First-principles data

* monoclinic ZrO2 [P21/c], Ta on Zr's site, charge 0, spin 1/2, about C1 symmetry, nucleus: Ta with 7 O at 2.01 to 2.23 Å, part of the defect and with the most spin: HSE06 hybrid DFT (remark: transition-metal guests' couplings missed their lab check; the orbital term is left out, and may be large; the isotropic part lacks core polarization; in a test radical the isotropic part was over 25% off the all-electron value) axial ¹⁸¹Ta hyperfine coupling b (A∥ = a + 2b) 78.7 MHz
* HfZrO4 [Pc], Ta on Hf's site next to interstitial H, polar orthorhombic phase, Hf and Zr in alternate (001) planes, charge +1, spin 1/2, about C1 symmetry, nucleus: Ta with 7 O at 2.01 to 2.31 Å, part of the defect and with the most spin: PBEsol on HSE06 geometries (remark: transition-metal guests' couplings missed their lab check; this charge is never the stable one; the orbital term is left out, and may be large; the isotropic part lacks core polarization) axial ¹⁸¹Ta hyperfine coupling b (A∥ = a + 2b) -61.7 MHz
* hafnium(IV) oxide [Pca21, orthorhombic], nearest-neighbor Ta_Hf–H_i pair, charge -1, spin 1/2, about C1 symmetry, nucleus: Ta with 1 H at 1.82 Å and 7 O at 2.02 to 2.73 Å, part of the defect and with the most spin: r²SCAN on HSE06 geometries (remark: transition-metal guests' couplings missed their lab check; the electron may be partly the host's own; the orbital term is left out, and may be large; the isotropic part lacks core polarization; in a test radical the isotropic part was over 25% off the all-electron value) axial ¹⁸¹Ta hyperfine coupling b (A∥ = a + 2b) 42.4 MHz
* gallium monoarsenide, Ta_i center, charge +1, spin 1, about C3v symmetry, nucleus: Ta with 4 Ga at 2.52 to 2.70 Å and 6 As at 2.83 to 2.89 Å, part of the defect and with the most spin: r²SCAN on HSE06 geometries (remark: transition-metal guests' couplings missed their lab check; the orbital term is left out, and may be large; the isotropic part lacks core polarization; in a test radical the isotropic part was over 25% off the all-electron value) axial ¹⁸¹Ta hyperfine coupling b (A∥ = a + 2b) -12.4 MHz